Calculated properties

Q: What does DFT-PBEsol give for rutile (titania)?
A: The energy relative to the Pbcn phase is 6.87 meV per atom.

Q: What does DFT (LDA) give for HT-clinoenstatite magnesium metasilicate?
A: The energy relative to the Pbcn phase is 0.920 meV per atom.